Simulation summary

- MgCuInSn (P3m1): r²SCAN+SOC N(E) within ~0.2 eV of E_F 0.244 states/eV per atom
- InSnSb₂ (Cmmm), on the lattice of AuSnSb2: GGA-PBEsol N(E) within ~0.2 eV of E_F 0.538 states/eV per atom
- fluorite-type platinum dialuminide (Fm3̄m), +1.2% uniaxial strain along [111]: TPSS N(E) within ~0.2 eV of E_F 0.393 states/eV per atom, mean Fermi velocity ⟨v_F⟩ 9.986 10⁵ m/s, E_strain 1.044 meV/atom, uniaxial stress (tension positive) 1.569 GPa
- HfRh₄Zn₂Al (P4/mmm): r²SCAN N(E) within ~0.2 eV of E_F 0.203 states/eV per atom
- MgTaCo2 (P4/mmm): r²SCAN N(E) within ~0.2 eV of E_F 0.461 states/eV per atom, mean Fermi velocity ⟨v_F⟩ 4.017 10⁵ m/s, spin polarization near the Fermi level 38.67 %, highest spin magnetic moment among all atomic sites 1.005 μ_B
- TiSnSe₄ (C2/m), +2.4% biaxial strain in the (100) plane, other dimensions held: r²SCAN+D3(BJ) N(E) within ~0.2 eV of E_F 0.257 states/eV per atom, E_strain 10.43 meV/atom, average in-plane normal stress (+ tensile, − compressive) 2.799 GPa
- Li₂MoBr₆ (R3̄): rVV10 N(E) within ~0.2 eV of E_F 0.582 states/eV per atom, spin polarization near the Fermi level 100 %, isotropic shear modulus μ (Hill approximation) 10.80 GPa, VRH-averaged elastic modulus E 27.64 GPa, C11 44.19 GPa, C12 15.39 GPa
- BaMgAg₂In (I4̄m2): r²SCAN N(E) within ~0.2 eV of E_F 0.568 states/eV per atom, direction-averaged ω_p 4.787 eV, in-plane Drude plasma frequency 5.271 eV, ω_p ∥ c 3.629 eV, orientation-averaged ρλ product 15.76 10⁻¹⁶ Ω m², ρλ perpendicular to the c-axis 13.11 10⁻¹⁶ Ω m²
- AlLa₂ (C2/c): MS2 N(E) within ~0.2 eV of E_F 1.123 states/eV per atom
- W3Mo5 (P-4m2), on the lattice of Ta3Mo5: HSE06 (remark: doubtful: the average over energy may be far from the value at the Fermi level itself, and can even change the other way) N(E) within ~0.2 eV of E_F 0.360 states/eV per atom
- Ba₂NbSnO₆ (Fm3̄m): r²SCAN+D3(BJ)-ATM N(E) within ~0.2 eV of E_F 0.177 states/eV per atom
- MnCo5Sb (P4/mmm): r²SCAN (remark: doubtful: it relaxed to a cell whose proportions differ from the given one's by over 8%) N(E) within ~0.2 eV of E_F 0.719 states/eV per atom, spin polarization near the Fermi level -49.16 %, C11 127.0 GPa, C12 157.5 GPa, C13 106.5 GPa, C33 209.9 GPa